PBEsol ΔSCF on r2SCAN+rVV10 geometries run on fluorinated wurtzite-phase ZnO(101̄0) carrying 11.9 F/nm², surface Zn atom (bonded to F, and to C of the adsorbate; 0.4 Å above the adsorbate-free surface's top heavy atom) beside reacted GaMe3 (split into C2H6Ga (on F and O) and CH3 (on Zn)), at a coverage of 0.75/nm² (remark: its lab check passed, but had no case like this; the surface is metastable, as it has a lower form; other products may be lower) finished: Zn 2p3/2 relative binding energy (substrate line set to zero) = 1.34 eV
HSE06 ΔSCF on r2SCAN+rVV10 geometries run on amorphous InGaZnO₄ with 6.9 OH groups/nm², surface Zn atom (bonded to 5 O; 3.2 Å below the adsorbate-free surface's top heavy atom) beside the adsorbed product of the step O-H* + O-AlMeCl* → (O)2AlCl* + CH4 (earlier: AlMe2Cl monomer binds at O-H and loses Me as CH4), at a coverage of 0.86/nm² (remark: its lab check passed, but had no case like this; one small patch, and a learned potential made the glass; the surface is metastable, as it has a lower form; the product may have lower forms) finished: Zn 2p3/2 relative binding energy (substrate line set to zero) = 0.21 eV
HSE06 ΔSCF on r2SCAN+rVV10 geometries run on bare monoclinic HfO2(001), Zn atom (bonded to 2 C, and to 2 O of the surface) of intact adsorbed ZnEt2, coverage 0.95 per nm² (remark: not checked against measurements; the surface is metastable, as it has a lower form) finished: ΔEB(Zn 2p3/2) relative to Zn bonded to 2 C in gas-phase DEZ = -1.52 eV